Calculated properties

crystal, space group, theory, hyperbolic bandwidth [eV], interband ε_2 averaged over 800–2500 nm
La3Pt3Ga8, C2/m, r²SCAN, 0.00, 44
Ti4SnN2Se, P-6m2, r²SCAN, 0.00, 30
SrFe3Si2, P6_3/mmc, r²SCAN, 0.03, 21
Sc2TiNbN4, P2/m, r²SCAN, 0.18, 14
YbSi3, I4/mmm, r²SCAN, 0.00, 54
Ba2Pd4GaSn, P-3m1, r²SCAN, 0.19, 13
LaSc2Au3, P4/mmm, r²SCAN, 0.00, 33
Y2MgAu3Ga4, P-4m2, r²SCAN, 0.00, 28
YPdGa, P-62m, r²SCAN, 0.00, 28
Ni3Pd2Se8, C2/m, r²SCAN, 0.00, 43
La4Ga2Sn5, P2/m, r²SCAN, 0.00, 33
SrNi4As2, R-3m, r²SCAN, 0.13, 29
Ca2Pt3InAl4, P-4m2, r²SCAN, 0.00, 35
Sr2Au4Zn3Ge, P-4m2, r²SCAN, 0.00, 50
Nb5Pt4Au, P4/mmm, r²SCAN, 0.00, 39
NiIr2Zn4, I4/mmm, r²SCAN, 0.00, 35